Simulation summary

r²SCAN predicts that a sulfur dopant on a tellurium site (S_Te) (site 3 of 7) in Cd₇ZnSeTe₇ (No. 8) (site fraction 1/21) has a computed largest spacing between adjacent energy levels near the Fermi level of 0.859 eV and a computed HOMO-LUMO energy gap ΔEHL of 0.859 eV.

HSE06 predicts that MnPbTeO₆ (No. 149) (remark: not the ground state) has a computed largest spacing between adjacent energy levels near the Fermi level of 2.240 eV, a computed HOMO-LUMO energy gap ΔEHL of 2.240 eV and a largest single-site spin moment (m_max) of 2.767 μB.